{"formula": "8-formula-unit anatase TiO2 cell containing 2 In_Ti and 2 Cl_O", "case": "most stable of the configurations considered, cell and ions relaxed without stress, Cm (No. 8), a ≤ b along the ideal anatase axes", "xc": "r²SCAN+rVV10", "remark": "this method missed its lab check; the anatase cell is probably only metastable", "relative contribution of the soft mode to the lattice dielectric constant along c": 0.16}
{"formula": "SrTiO3 (perovskite, 8 f.u. cell, 1 Y in place of Ti, 1 F in place of O)", "case": "most stable configuration found, fully relaxed, P1 symmetry, pseudocubic a ≤ b ≤ c", "xc": "LDA", "remark": "the same calculation in r2SCAN+rVV10 missed its lab check; the cell is polar, so this may be a frozen ferroelectric's response; omits the quantum motion that keeps real SrTiO3 non-polar", "relative contribution of the soft mode to the lattice dielectric constant along c": 0.22}